Calculated properties

Formula, Space group, Case, Theory, Remark, Result
IrO₂, P4₂/mnm, "chlorine at an interstitial site (Clᵢ), a further low-energy defect structure, host O dislodged to an off-lattice position by Cl taking its site, 3 Ir and 4 O around the Cl atom, which lies 0.26 Å from the closest ideal O site", r2SCAN+rVV10 on rescaled r2SCAN geometries, not checked against measurements, "relative energy E_rel with respect to the site most favoured by r2SCAN (Cl with 3 Ir and 2 O neighbours, host O pushed off its lattice site, no zero-point correction) 0.06 eV"
AlTiN₂, I4₁/amd, "iodine at an interstitial site (Iᵢ), other low-lying configuration, I substitutes for a kicked-out N, surrounded by 3 Al, 3 Ti, 11 N, distorted N sublattice, 0.10 Å off nearest ideal N site", RPBE on rescaled r2SCAN geometries, "not checked against measurements; the small cell strains the interstitial, raising its energy", "site energy relative to the r2SCAN ground-state site (I with 3 Al, 3 Ti, 11 N neighbours, host N off lattice sites), no zero-point correction 0.15 eV"
Mo₂C, Pbcn, "oxygen at an interstitial site (Oᵢ), a further low-energy site, O surrounded by 4 Mo and 3 C, offset 1.54 Å from the closest undisplaced Mo position", DFT-r2SCAN, "not checked against measurements; the lowest interstitial has a host atom off its site, which may take a high barrier to reach", "E − E_min, E_min being r2SCAN's most stable O site (4 Mo neighbours, host C off its ideal sites), without zero-point correction 0.11 eV"
TiSi, Pnma, "iodine at an interstitial site (Iᵢ), a further low-energy defect structure, host Si dislodged to an off-lattice position by I taking its site, 7 Ti and 3 Si around the I atom, which lies 0.24 Å from the closest ideal Si site", RPBE on rescaled r2SCAN geometries, "not checked against measurements; the lowest interstitial has a host atom off its site, which may take a high barrier to reach; the small cell strains the interstitial, raising its energy", "relative energy E_rel with respect to the site most favoured by r2SCAN (I with 7 Ti and 4 Si neighbours, host Si pushed off its lattice site, no zero-point correction) 0.13 eV"